When Sm2CoAlO6 (P21/c) is calculated with Boltzmann equation in r2SCAN+U, the mean phonon thermal conductivity κ<sub>ph</sub> at 300 K calculated using r2SCAN with a Hubbard U correction is 7.60 W/m·K, the relative contribution of phonon coherences to the lattice thermal conductivity at 300 K (BTE, r2SCAN+U) is 7 %, the κ<sub>lat</sub> along the lowest-conductivity axis (T = 300 K, BTE, r²SCAN+U) is 7.03 W/m·K, the κ<sub>L</sub>,max/κ<sub>L</sub>,min at 300 K from the r²SCAN+U phonon BTE is 1.18 and the mode-averaged phonon linewidth normalized by frequency at 300 K in r2SCAN with a Hubbard U correction is 1.9 %.